Computed values

At the rev-vdW-DF2 level, Ru(10-11) with adsorbed CH3C(CH3)CHC(CH3)CH3 shows a shortest bond from adsorbate C to surface Ru of 2.16 Å, a shortest bond from adsorbate H to surface Ru of 1.96 Å, a longest C-C bond length within the adsorbate of 1.52 Å and a C-H bond length within the adsorbate of 1.15 Å.